{"formula": "Mg₃NiAu₂", "sg": "P4/mmm, tetragonal", "xc": "r2SCAN", "density of states within about 0.2 eV of the Fermi energy [states/eV per atom]": 0.342}
{"formula": "Ru2Ni", "sg": "C2/m", "xc": "r2SCAN", "density of states within about 0.2 eV of the Fermi energy [states/eV per atom]": 1.268}
{"formula": "Rh₃PtCu", "sg": "R3m, rhombohedral", "case": "under 2.5 GPa pressure", "xc": "r2SCAN", "density of states within about 0.2 eV of the Fermi energy [states/eV per atom]": 1.312}
{"formula": "bct indium", "xc": "WC", "density of states within about 0.2 eV of the Fermi energy [states/eV per atom]": 0.437, "⟨v_F⟩ [10⁵ m/s]": 15.24}
{"formula": "BaSrRu₂O₆", "sg": "Imm2, orthorhombic", "case": "+0.75% strain applied along the [001] axis", "xc": "r2SCAN", "density of states within about 0.2 eV of the Fermi energy [states/eV per atom]": 0.250, "spin polarization ratio near the Fermi energy [%]": -82.96, "largest local spin magnetic moment μ_spin [μB]": 1.410, "energy relative to the unstrained structure [meV/atom]": 0.433, "uniaxial stress σ (positive in tension) [GPa]": 1.666}
{"formula": "TaMoC₂", "sg": "P-6m2, hexagonal", "xc": "HSE06", "density of states within about 0.2 eV of the Fermi energy [states/eV per atom]": 0.367, "⟨v_F⟩ [10⁵ m/s]": 5.045}
{"formula": "LaFe₂Ge", "sg": "P6₃/mmc, hexagonal", "xc": "r2SCAN+SOC", "density of states within about 0.2 eV of the Fermi energy [states/eV per atom]": 0.755, "largest local spin magnetic moment μ_spin [μB]": 2.514, "max. abs. orbital moment on a single atom [μB]": 0.052}
{"formula": "HfTaF₆", "sg": "Fm-3m, cubic", "xc": "PBEsol+SOC", "remark": "doubtful: a missing or small moment may come from starting with too little spin, or none", "density of states within about 0.2 eV of the Fermi energy [states/eV per atom]": 0.867}
{"formula": "YRu", "sg": "Pm-3m", "case": "-1.5% uniaxial strain along [111]", "xc": "AM05", "density of states within about 0.2 eV of the Fermi energy [states/eV per atom]": 0.906, "⟨v_F⟩ [10⁵ m/s]": 5.327, "energy relative to the unstrained structure [meV/atom]": 1.258, "uniaxial stress σ (positive in tension) [GPa]": -1.526}
{"formula": "MnAl2", "sg": "P4/mmm", "xc": "r2SCAN+SOC", "density of states within about 0.2 eV of the Fermi energy [states/eV per atom]": 0.447, "largest local spin magnetic moment μ_spin [μB]": 2.232, "max. abs. orbital moment on a single atom [μB]": 0.005}
{"formula": "Nb₆AlSnC₂", "sg": "Fm-3m, cubic", "xc": "r2SCAN", "density of states within about 0.2 eV of the Fermi energy [states/eV per atom]": 1.433}
{"formula": "InBiS2", "sg": "R-3m", "case": "+1.6% biaxial strain in the (0001) plane", "xc": "optPBE-vdW", "density of states within about 0.2 eV of the Fermi energy [states/eV per atom]": 0.160, "⟨v_F⟩ [10⁵ m/s]": 10.13, "energy relative to the unstrained structure [meV/atom]": 4.050, "average in-plane normal stress (+ tensile, − compressive) [GPa]": 1.560}
{"formula": "WCoPt2", "sg": "P4/mmm", "xc": "r2SCAN", "remark": "not the ground state", "density of states within about 0.2 eV of the Fermi energy [states/eV per atom]": 0.871, "⟨v_F⟩ [10⁵ m/s]": 3.154, "spin polarization ratio near the Fermi energy [%]": 12.47, "largest local spin magnetic moment μ_spin [μB]": 1.678}
{"formula": "PtZrMoSe₆", "sg": "P3m1, trigonal", "xc": "LDA", "density of states within about 0.2 eV of the Fermi energy [states/eV per atom]": 0.277}
{"formula": "Ta4Nb5", "sg": "P-3m1", "xc": "HSE12s", "density of states within about 0.2 eV of the Fermi energy [states/eV per atom]": 1.158}
{"formula": "GeSiC", "sg": "P-3m1, trigonal", "case": "under biaxial strain of -3.6% in the (0001) plane", "xc": "r2SCAN", "density of states within about 0.2 eV of the Fermi energy [states/eV per atom]": 0.155}